First-principles data

bare Ru(0001), surface Ru atom (bonded to 9 Ru, and to 2 C of the adsorbate; 0.1 Å above the adsorbate-free surface's top heavy atom) beside reacted Ru(EtCp)2 (rearranged), coverage 0.99 per nm² by PBEsol ΔSCF on r2SCAN+rVV10 geometries (remark: its lab check passed, but had no case like this; other products may be lower) → EB(Ru 3d5/2) (EF = 0, calibrated to one experimental line) 279.73 eV, Ru 3d5/2 binding energy shift relative to the substrate peak -0.26 eV